Simulation summary

Formula & Symmetry & Case & Method & Remark & Result \\
\hline
AgCu5 & P4/mmm & (110) surface, 7.5 Å film & r²SCAN & doubtful & electronic DOS in a window of about ±0.2 eV centered on the Fermi energy 0.349 states/eV per atom \\
CoCu2Al2 & I4mm & (110) surface, 8.4 Å film & HISS & - & electronic DOS in a window of about ±0.2 eV centered on the Fermi energy 0.237 states/eV per atom; spin polarization around the Fermi energy 13.08 %; maximum local spin moment 1.901 μ_B \\
ZnNi$_2$Sc$_2$ & Immm, #71 & (010) face, 10.2 Å film & r²SCAN & - & mean nearest-neighbour (NN) spacing 2.429 Å; slab thickness between the outermost nuclei 9.662 Å; shortest interatomic distance d$_{min}$ 2.192 Å \\
NiPt$_2$Ir$_3$ & P$\bar{1}$, #2 & - & GGA-PBEsol & - & V/N 13.8 Å^3/atom \\
ZnAg$_2$Ni$_{10}$Sb$_3$ & Pmm2, #25 & close pair & r2SCAN+rVV10 & - & electronic DOS in a window of about ±0.4 eV centered on the Fermi energy 0.743 states/eV per atom; pair binding energy (negative = bound) -0.791 eV \\
ZrMn$_2$Ge$_2$ & - & film, in (100) orientation,, about 8 Å thick (on the ordered crystal's own axes) & AM05 & - & work function 4.05 eV \\
Na2ZrF6 & P-31m & neutral Zr-on-Na antisite, 27-atom cell, from the pure elements & HSE & doubtful: it includes the strain energy of another functional's geometry & defect formation energy 5.07 eV \\
Fe$_2$ThGe$_2$ & I4/mmm, #139 & - & HSE & - & calculated band gap 0.00 eV \\
Ga5PSb4 & Imm2 & (100) surface, 8.5 Å film & HSE12 & - & calculated smallest direct gap 1.524 eV \\
HgC$_4$N$_2$H$_4$Br$_2$ & C2/m, #12 & neutral vacancy on the H sublattice, 26-atom cell, from the pure elements & SevenNet-0+D3(BJ) (machine-learned potential) & doubtful: it relaxed to a cell whose proportions differ from the given one's by over 8% & defect formation energy 2.31 eV \\
Ni$_2$PdPtFe$_6$ & P4mm, #99 & Cr dopant on a Fe site (site 3 of 6), 16.7% Cr & GGA-PBEsol & - & electronic DOS in a window of about ±0.4 eV centered on the Fermi energy 1.089 states/eV per atom; spin polarization around the Fermi energy -21.54 %; total magnetic moment per cell 14.96 μ_B; maximum local spin moment 2.784 μ_B \\
Nb4AsP3 & Pm & neutral P vacancy (site 1 of 6), 32-atom cell, from the pure elements & PET-OMat-S+D3(BJ) (machine-learned potential) & - & defect formation energy 4.59 eV \\
ULi$_2$F$_8$ & I4/mmm, #139 & - & HSE & - & crystallographic density D$_x$ 4.846 g/cm3; mean nearest-neighbour (NN) spacing 2.129 Å; a 5.230 Å; c 10.12 Å; mean Li–neighbor distance (8 nearest neighbors) 2.262 Å \\
SnV$_2$TaS$_8$ & P2/m, #10 & Al dopant on a vanadium site (site 2 of 2), 1 in 4 & rVV10 & - & energy of substitution -0.03 eV \\
tungsten digermanide (WGe$_2$) & I4/mmm, #139 & Cr dopant on a Ge site, 1 in 18 & HSE & - & electronic DOS in a window of about ±0.4 eV centered on the Fermi energy 0.217 states/eV per atom; spin polarization around the Fermi energy 26.38 %; total magnetic moment per cell 2.664 μ_B; maximum local spin moment 3.515 μ_B \\
Sc$_2$Se & Pnma, #62 & (100) face, 7.2 Å film & r2SCAN+D3(BJ)-ATM & - & surface energy per unit area 1.09 J/m2 \\
AlTa$_2$Zr$_3$C$_2$ & P3m1, #156 & neutral vacancy on the Zr sublattice (site 3 of 3), 32-atom cell & r2SCAN+rVV10+SOC & - & electronic DOS in a window of about ±0.4 eV centered on the Fermi energy 0.564 states/eV per atom \\
RuLaGe$_3$ & I4mm, #107 & - & HSE03+SOC & - & electronic DOS in a window of about ±0.2 eV centered on the Fermi energy 0.325 states/eV per atom \\
AgRbO$_2$ & Cmcm, #63 & (100) face, 9.3 Å film & r²SCAN & - & E$_{vac}$ − E$_{VBM}$ 3.94 eV \\
Al$_8$C$_3$N$_4$ & R$\bar{3}$m, #166 & Cl dopant on a C site (4-fold site), 1 in 12 & r²SCAN & - & a 3.237 Å; c 55.23 Å; mean dopant-site bond length (CN = 4) 2.303 Å; relative change in volume per atom 1.245 % \\
PbCdS$_2$ & C2/m, #12 & - & PET-OMat-S (machine-learned potential) & - & V/N 24.0 Å^3/atom \\
Pd$_7$V & I4/mmm, #139 & (100) face, 5.8 Å film & SevenNet-l3i5 (machine-learned potential) & - & surface energy per unit area 1.30 J/m2 \\
CuHf$_6$As$_2$ & P$\bar{6}$2m, #189 & (10$\bar{1}$0) face, 19.0 Å film & r²SCAN & - & mean nearest-neighbour (NN) spacing 2.714 Å; slab thickness between the outermost nuclei 17.46 Å; shortest interatomic distance d$_{min}$ 2.582 Å \\
TiPtAu & - & (001) film, about 8 Å thick (on the ordered crystal's own axes), with Ag for the outermost Au & HSE & - & work function 4.49 eV \\